Task: estimate the PBEsol molecular dynamics result for one impact of a neutral 5 eV O atom on HfO2(-111) (monoclinic, fluorinated, 18.3 F/nm²) (θ_i = 0°, b = 1.14 Å from F at +1.0 Å and 1.30 Å from Hf at −0.5 Å relative to the top, T_slab = 0 K) (remark: not checked against measurements; one trajectory, not a mean).
Answer: greatest depth of the O (below the host's highest atom, negative above it) -0.43 Å and greatest recoil energy of any of the slab's atoms 0.99 eV